Calculated properties

When an Al substitutional adjacent to a N substitutional in diamond-cubic Ge (space group Fd$\bar{3}$m) (at the measured lattice, charge -2, Cs symmetry, local vibrational mode: the 3rd highest of 5) is calculated with r2SCAN (remark: the cell may be too small), the KE(defect Al)/KE(mode) is 0.60, the squared amplitude of the normalised mass-weighted eigenvector on a Ge atom 1.92 Å from the defect N, larger of 2 such values is 0.10, the lesser of the fractional contributions to the mode kinetic energy from the 2 Ge neighbours 1.92 Å away from the N of the defect is 0.10, the KE(defect N)/KE(mode) is 0.09, the squared amplitude of the normalised mass-weighted eigenvector on a Ge atom 2.55 Å from the defect Al, larger of 2 such values is 0.04 and the lesser of the fractional contributions to the mode kinetic energy from the 2 Ge neighbours 2.55 Å away from the Al of the defect is 0.04.
When a free-standing (001) slab of monoclinic (P21/c) HfO$_2$ with 6 cation layers (2 Sm_Hf and 1 V_O in a bare 2×1 cell of 53 Å², dopants in the first subsurface cation layer) is calculated with r2SCAN+rVV10 (remark: this method missed its lab check; includes a move of the O vacancy to the surface; the doped film is only metastable with the dopants in the middle), the dopant segregation energy referenced to the mid-film site, negative when segregation is favored is -0.392 eV per Sm.